Calculated properties

When aniline adsorbed on bare bixbyite Y2O3(111) (molecularly adsorbed at 0.52 per nm²) is calculated with ωB97M-V//r2SCAN+rVV10, the adsorption energy (negative if bound) is -1.88 eV.